Computed values

crystal & symmetry & system & method & ionization potential [eV] \\
\hline
monoclinic PbSnSSe & #8 & (010) slab, t$_{film}$ = 6.3 Å & HISS & 5.22 \\
tetragonal AlP & #136 & (001) slab, t$_{film}$ = 15.6 Å & HSE06 & 6.04 \\
orthorhombic Sr$_{2}$CaP$_{4}$ & #43 & (010) slab, t$_{film}$ = 12.8 Å & TASK & 3.12 \\
monoclinic Al$_{2}$O$_{3}$ & #14 & (001) slab, t$_{film}$ = 5.0 Å & PBEsol & 6.94 \\
monoclinic Ca$_{3}$Ga$_{2}$Ge$_{4}$ & #12 & (010) slab, t$_{film}$ = 4.1 Å & PBEsol & 3.81 \\
monoclinic MgCu$_{2}$SiSe$_{3}$Te & #8 & (010) slab, t$_{film}$ = 16.3 Å & r²SCAN+SOC & 5.53 \\
orthorhombic Hg$_{4}$ZnSe$_{4}$Te & #44 & (010) slab, t$_{film}$ = 8.7 Å & PBEsol & 5.09 \\
BeHg$_{4}$Te$_{5}$ & - & (010)-oriented slab, film thickness ~9 Å, plane indexed on the ordered lattice, S replacing the outermost Te atoms & GAM & 5.27 \\